Computed values

- PbBaTeO6 (#149): r²SCAN mean electron effective mass 0.50 electron masses
- C7H14MnO12 (#2): r²SCAN+U+rVV10 mean electron effective mass 18.00 electron masses
- NaMg4As3O12 (#122): r²SCAN mean electron effective mass 0.44 electron masses
- MoSn2O6 (#150): r²SCAN+U mean electron effective mass 0.37 electron masses
- SrGe2O5 (#15): r²SCAN mean electron effective mass 0.36 electron masses
- Al2Ag2GeS6 (#12): r²SCAN mean electron effective mass 0.75 electron masses
- NiLi5OF5 (#123): r²SCAN+U mean electron effective mass 24.00 electron masses
- HgNa2S2 (#61): r²SCAN mean electron effective mass 0.71 electron masses